Calculations on HgZn4STe4 [R3m] with HSE yield a computed E<sub>g</sub> (direct) of 0.702 eV.